Within r2SCAN+rVV10, HfO2 in the polar orthorhombic Pca2_1 phase (stress-free, uniform polarization reversal through the tetragonal structure) is found to have a V‡ per cation site of 33.14 Å³ and a calculated bandgap energy (at the transition state) of 5.25 eV.

Within r2SCAN+rVV10, w-ZnO with 25% Mg on the cation sublattice, ordered as complete columns parallel to c (Zn36Mg12O48 periodic cell, no epitaxial constraint, relaxed lattice) is found to have a cell volume divided by the number of cation sites of 23.43 Å³, an axial ratio of 1.598 and a mean wurtzite u value of 0.3821.

polar orthorhombic (Pca21) ZrO2 with Ce on 6.25% of the cation sites ((001) film at -2% biaxial strain, one quasi-random Zr30Ce2O64 cell, uniform polarization reversal through the tetragonal structure) was studied in r2SCAN+rVV10, where its V‡ per cation site equals 33.50 Å³ and its calculated bandgap energy (at the transition state) equals 2.60 eV.

Within r2SCAN+rVV10, non-polar orthorhombic (Pbcn) HfO2 with Cd on 9.38% of the cation sites and compensating vacancies on 4.69% of the O sites (stress-free, one quasi-random Hf29Cd3O61 cell) is found to have a cell volume divided by the number of cation sites of 36.69 Å³.

Within r2SCAN+rVV10, vacancy-compensated Gd-doped Pca2₁ ZrO2, Gd on 6.25% of cation sites and vacancies on 1.56% of O sites ((111) film with ε_xx = ε_yy = +1% in the film plane, one Zr30Gd2O63 SQS supercell, homogeneous reversal, former spacer layers carrying the polarization afterwards and former polar layers acting as spacers) (remark: 4f levels left out) is found to have a V‡ per cation site of 34.63 Å³ and a calculated bandgap energy (at the transition state) of 4.27 eV.

Within r2SCAN+rVV10, orthorhombic antipolar HfO2 (space group No. 61, Pbca) containing aluminum on 6.25% of its cation sites and charge-balancing oxygen vacancies on 1.56% of its O sites (coherent with the (111) plane of the polar phase at +3% biaxial strain, in its own most stable orientation, one SQS supercell (Hf30Al2O63)) is found to have a cell volume divided by the number of cation sites of 33.68 Å³ and a σ_∥ (mean in-plane stress, tensile positive) of 10.3 GPa.

Within r2SCAN+rVV10, Sr and Ti co-doped wurtzite GaN (12.5% and 12.5% of cation sites, respectively) (stress-free, one Ga36Sr6Ti6N48 SQS, homogeneous ferroelectric reversal along the path through the layered-hexagonal nonpolar reference) is found to have a V‡ per cation site of 24.22 Å³, a c/a at the transition state of 1.372 and a calculated bandgap energy (at the transition state) of 1.44 eV.

Within r2SCAN+rVV10, Pca2₁ HfO2 with 6.25% Ti on the cation sites (coherent with the (001) plane of the polar phase at +3% biaxial strain, in its own most stable orientation, one SQS supercell (Hf30Ti2O64)) is found to have a cell volume divided by the number of cation sites of 34.11 Å³ and a σ_∥ (mean in-plane stress, tensile positive) of 7.7 GPa.

Within r2SCAN+rVV10, Pca2₁ Hf0.5Zr0.5O2 with 3.12% Ti on the cation sites (zero external stress, single Zr16Hf15TiO64 SQS cell, lowest-lying free (unconstrained) switching path found, 32-f.u. cell) is found to have a V‡ per cation site of 33.49 Å³ and a calculated bandgap energy (at the transition state) of 3.74 eV.

Within r2SCAN+rVV10, La-doped wurtzite GaN with La on 8.33% of cation sites ((0001) film, -1% biaxial strain, one Ga44La4N48 SQS, lowest-barrier unconstrained switching path found, 48 f.u.) is found to have a V‡ per cation site of 24.27 Å³, a c/a at the transition state of 1.686 and a calculated bandgap energy (at the transition state) of 1.84 eV.

Within r2SCAN+rVV10, orthorhombic antipolar Hf0.5Zr0.5O2 (space group No. 61, Pbca) containing aluminum on 6.25% of its cation sites and charge-balancing oxygen vacancies on 1.56% of its O sites (coherent with the (001) plane of the polar phase at +3% biaxial strain, in its own most stable orientation, one SQS supercell (Hf15Zr15Al2O63)) is found to have a cell volume divided by the number of cation sites of 34.01 Å³ and a σ_∥ (mean in-plane stress, tensile positive) of 11.0 GPa.

Within r2SCAN+rVV10, wurtzite Al0.75Sc0.25N with Y on 16.7% of the cation sites ((0001) film at -3% biaxial strain, one quasi-random Al28Sc12Y8N48 cell, uniform polarization reversal through the layered hexagonal structure) is found to have a V‡ per cation site of 21.79 Å³, a c/a at the transition state of 1.465 and a calculated bandgap energy (at the transition state) of 1.79 eV.

Within r2SCAN+rVV10, Mg and Zr co-doped wurtzite GaN (16.7% and 16.7% of cation sites, respectively) ((0001) film, 0% biaxial strain, one Ga32Mg8Zr8N48 SQS) is found to have a cell volume divided by the number of cation sites of 24.36 Å³, an axial ratio of 1.585, a mean wurtzite u value of 0.3843 and a σ_∥ (mean in-plane stress, tensile positive) of 0.0 GPa.

Within r2SCAN+rVV10, La-doped wurtzite Al0.75Sc0.25N with La on 4.17% of cation sites (zero external stress, single Al34Sc12La2N48 SQS cell, lowest-lying free (unconstrained) switching path found, 48-f.u. cell) is found to have a V‡ per cation site of 23.63 Å³, a c/a at the transition state of 1.576 and a calculated bandgap energy (at the transition state) of 3.16 eV.

La-Nb co-doped m-HfO2 (P21/c), 6.25 cat% La and 6.25 cat% Nb (coherent with the (001) plane of the polar phase at -2% biaxial strain, in its own most stable orientation, one SQS supercell (Hf28La2Nb2O64)) was studied in r2SCAN+rVV10, where its cell volume divided by the number of cation sites equals 33.93 Å³ and its σ_∥ (mean in-plane stress, tensile positive) equals -9.6 GPa.

Mg and Sn co-doped wurtzite AlN (12.5% and 12.5% of cation sites, respectively) (zero external stress, single Al36Mg6Sn6N48 SQS cell, lowest-lying free (unconstrained) switching path found, 48-f.u. cell) was studied in r2SCAN+rVV10, where its V‡ per cation site equals 22.72 Å³, its c/a at the transition state equals 1.610 and its calculated bandgap energy (at the transition state) equals 2.00 eV.